DFT results

compound  space group  case  theory  remark  result
beta-SiC  -  substitutional tantalum on the carbon site (Ta_{C}), 1E20 defects/cm3 of charge +3, Ta shifted off its lattice site (interstitial-like, adjacent vacancy), phonon scattering by carriers not included  PBEsol (partly with r2SCAN force constants) + T-matrix and Boltzmann transport  the same calculation in r2SCAN missed its lab check on dopants that give free carriers; the defect's scattering is probably a little low; may not be converged in the phonon mesh  κL (300 K, defect IFC perturbation only) 169 W/m·K
wurtzite AlN  P63mc  As on Al's site, charge +2, no free-carrier scattering, 1e20 defects/cm³, averaged over directions  r2SCAN + T-matrix and Boltzmann transport  this method missed its lab check on dopants that give free carriers  κL (300 K, defect mass perturbation only) 184 W/m·K
ZnInGaO4  R3m, rhombohedral  substitutional phosphorus on the gallium site (P_{Ga}), ordered cell, q = +2, no phonon-electron scattering, isotropic average  PBEsol (partly with r2SCAN force constants) + T-matrix and Boltzmann transport  the same calculation in r2SCAN missed its lab check on dopants that give free carriers; the defect's scattering is probably a little low; the real, disordered material conducts heat much less well  phonon thermal conductivity at 300 K and a defect density of 1 × 10¹⁷ cm⁻³ 23.2 W/m·K; lattice thermal conductivity at 300 K for a defect concentration of 1 × 10¹⁸ cm⁻³ 23.2 W/m·K; κL at 300 K with 1 × 10¹⁹ defects/cm³ 22.8 W/m·K; kph (300 K, defect conc. 1e20 cm⁻³) 20.1 W/m·K; lattice thermal conductivity (LTC) with 1 × 10^21 defects/cm^3 at T = 300 K 12.7 W/m·K
corundum (Al2O3)  -  substitutional carbon on the oxygen site (C_{O}), orientationally averaged, 1×10²⁰ cm⁻³ defects in the +4 charge state, C displaced on relaxation into an interstitial–vacancy-like pair, without phonon–carrier scattering  HSE06 (partly with r2SCAN force constants) + T-matrix and Boltzmann transport  the same calculation in r2SCAN missed its lab check on dopants that give free carriers; the defect's scattering is probably a little low  lattice thermal conductivity (T = 300 K, boundary mean free path Λb = 20 nm) 9.05 W/m·K; lattice thermal conductivity (T = 300 K, boundary mean free path Λb = 100 nm) 13.5 W/m·K; lattice thermal conductivity (T = 300 K, boundary mean free path Λb = 1000 nm) 19.8 W/m·K